Computed values

r2SCAN gives V6CuAl5 in Immm an elastic constant (C44) of 153 GPa, an elastic constant (C55) of 119 GPa and an elastic constant (C66) of 87.5 GPa. r2SCAN gives Zr2ZnAl3 in R-3m an elastic constant (C11) of 257 GPa, an elastic constant (C12) of 50.8 GPa, an elastic constant (C13) of 54.1 GPa, an elastic constant (C33) of 258 GPa, an elastic constant (C44) of 102 GPa and an elastic constant (C14) of -6.7 GPa. r2SCAN+rVV10 predicts that CoVSe4 in Cm has an elastic constant (C11) of 45.0 GPa, an elastic constant (C12) of 27.5 GPa, an elastic constant (C13) of 32.5 GPa, an elastic constant (C22) of 151 GPa, an elastic constant (C23) of 35.4 GPa and an elastic constant (C33) of 127 GPa. r2SCAN+rVV10 predicts that Mn2PtTe6 in P-31m has an elastic constant (C11) of 89.2 GPa, an elastic constant (C12) of 28.6 GPa, an elastic constant (C13) of 25.0 GPa, an elastic constant (C33) of 37.9 GPa, an elastic constant (C44) of 14.2 GPa and an elastic constant (C15) of 8.2 GPa. r2SCAN predicts that Sr2YPd4Ge3 in P-4m2 has an elastic constant (C11) of 128 GPa, an elastic constant (C12) of 49.8 GPa, an elastic constant (C13) of 73.7 GPa, an elastic constant (C33) of 120 GPa, an elastic constant (C44) of 27.6 GPa and an elastic constant (C66) of 36.2 GPa. r2SCAN predicts that LaYMn2Si4 in Pm has an elastic constant (C46) of 3.7 GPa. r2SCAN predicts that CuAs2 in P2_1/c has an elastic constant (C44) of 55.4 GPa, an elastic constant (C55) of 53.8 GPa, an elastic constant (C66) of 42.5 GPa, an elastic constant (C15) of 4.4 GPa, an elastic constant (C25) of -5.4 GPa and an elastic constant (C35) of -11.7 GPa. r2SCAN predicts that Ba2Rh6SnAs in R-3 has an elastic constant (C15) of 2.9 GPa.